Crystal, Case, Method, Remark, Fractional surface coverage by the molecules' van der Waals spheres, Diameter of the largest gap in the layer [Å], ⟨z_top⟩ of the adsorbed molecules relative to the surface [Å]
OH-terminated amorphous SiO2 (4.1 OH nm⁻²), "inhibitor layer of trimethoxy(propyl)silane (bound by Si(nPr)(OMe)3 + H* → SiC5H13O2* + CH4O), surface cell area 1.45 nm², 0.7 molecules nm⁻²", r²SCAN+rVV10, one patch of a glass that a learned potential made; the slab has a lower form; this layer may not form, 0.32, 8.5, 4.5